Calculated properties

Within HSE06 hybrid DFT, a (20-1)-oriented surface of monoclinic Y<sub>4</sub>TiO<sub>4</sub>Se<sub>4</sub> in C2/m, No. 12 (Se termination above Y, from the bulk band edges) is found to have an electron affinity (EA) of 4.9 eV. Within r²SCAN+U, a (010)-oriented surface of monoclinic HfV<sub>2</sub>O<sub>6</sub> in C2/m, No. 12 (HfV<sub>2</sub>O<sub>6</sub> termination above HfV<sub>2</sub>O<sub>6</sub>, from the bulk band edges) is found to have an electron affinity (EA) of 4.2 eV. Within HSE06 hybrid DFT, a (100)-oriented surface of cubic LaScF<sub>6</sub> in Fm-3m, No. 225 (F termination above LaScF<sub>4</sub>, from the bulk band edges) is found to have an electron affinity (EA) of 2.9 eV. The (110) surface of half-Heusler HfIrSb in F-43m (ending in HfIrSb over HfIrSb, from the bulk band edges) was studied in r2SCAN meta-GGA, where its electron affinity (EA) equals 3.1 eV.